DFT results

[HSE06] N2 molecule at an interstitial site in amorphous InGaZnO with an In:Ga:Zn ratio of 3:2:1 (remark: a learned potential made the glass; not checked against measurements; a lower hop is often missed; one hop doesn't show how mobile it is): SD of the minimum one-step N2 hopping barrier across sites bordering voids (charge state 0) = 0.84 eV
[DD-PBE0] an interstitial N2 molecule in amorphous In-Ga-Zn oxide (In:Ga:Zn = 5:1:3) (remark: a learned potential made the glass; not checked against measurements; a lower hop is often missed; one hop doesn't show how mobile it is): SD of the minimum one-step N2 hopping barrier across sites bordering voids (charge state 0) = 0.82 eV
[r2SCAN] N2 molecule at an interstitial site in amorphous InGaZnO with an In:Ga:Zn ratio of 5:1:6 (remark: a learned potential made the glass; not checked against measurements; a lower hop is often missed; one hop doesn't show how mobile it is): SD of the minimum one-step N2 hopping barrier across sites bordering voids (charge state 0) = 0.36 eV
[DD-PBE0] an interstitial O2 molecule in amorphous Ga-Zn oxide (Ga:Zn = 1:1) (remark: a learned potential made the glass; not checked against measurements; it may sooner change its charge at most sites; a lower hop is often missed; one hop doesn't show how mobile it is): SD of the minimum one-step O2 hopping barrier across sites bordering voids (charge state 0) = 0.54 eV